At the HSE06 level, a sulfur dopant on an oxygen site (S(O)) in tetragonal barium titanium oxide (site 1b at 0.5 0.5 0.04) (remark: By its imaginary polar vibration the perfect crystal would distort at 0 K, and these numbers are for the undistorted form) shows a (0/2+) thermodynamic transition level above the valence band edge of 1.35 eV and a (0/2+) thermodynamic transition level below the conduction band edge of 2.01 eV. According to HSE06, a niobium vacancy (V(Nb)) in GeNb2Te4 (P2_1/c) (site 4e at 0.14 0.71 0.75) (remark: further charges may be stable) has a (-/0) thermodynamic transition level above the valence band edge of 0.03 eV and a (-/0) thermodynamic transition level below the conduction band edge of 0.21 eV. At the r2SCAN level, the lanthanum-tungsten pair (La(Hf)–W(Hf)) in ordered Hf0.5Zr0.5O2 (Pc) (an ordered alloy) (remark: some electrons of La_Hf–W_Hf(-4) may be the host's own; some electrons of La_Hf–W_Hf(-5) may be the host's own; La_Hf–W_Hf(-5) may not be converged) shows a (5-/4-) thermodynamic transition level above the valence band edge of 4.47 eV. According to HSE06, a silicon dopant on an aluminum site (Si(Al)) in ordered AlSb0.5As0.5 (I-42d) has a (0/+) thermodynamic transition level above the valence band edge of 1.76 eV, a (0/+) thermodynamic transition level below the conduction band edge of 0.07 eV, a (-/0) thermodynamic transition level above the valence band edge of 1.81 eV and a (-/0) thermodynamic transition level below the conduction band edge of 0.02 eV. According to r2SCAN with HSE06 band edges, a nitrogen dopant on an oxygen site (N(O)) in La2Zn2O5 (Pnma) (site 4c at 0.4 0.25 0.88) (remark: further charges may be stable) has a (-/0) thermodynamic transition level above the valence band edge of 0.30 eV and a (-/0) thermodynamic transition level below the conduction band edge of 3.09 eV. At the r2SCAN level, C on N's site next to P on Si's site in Si2N2O (Cmc21) shows a (0/+) thermodynamic transition level above the valence band edge of 0.83 eV and a (2-/0) thermodynamic transition level above the valence band edge of 4.95 eV. According to r2SCAN+rVV10 with HSE06 band edges, a selenium antisite on the mercury site (Se(Hg)) in Hg3Se2Cl2 (I2_13) (remark: further charges may be stable) has a (+/2+) thermodynamic transition level above the valence band edge of 0.97 eV, a (+/2+) thermodynamic transition level below the conduction band edge of 1.91 eV, a (0/+) thermodynamic transition level above the valence band edge of 1.25 eV, a (0/+) thermodynamic transition level below the conduction band edge of 1.63 eV, a (2-/0) thermodynamic transition level above the valence band edge of 1.99 eV and a (2-/0) thermodynamic transition level below the conduction band edge of 0.90 eV. At the r2SCAN+rVV10 with HSE06 band edges level, a vanadium dopant on a tungsten site in 2H-tungsten disulphide shows a (-/0) thermodynamic transition level above the valence band edge of 0.09 eV and a (-/0) thermodynamic transition level below the conduction band edge of 1.48 eV.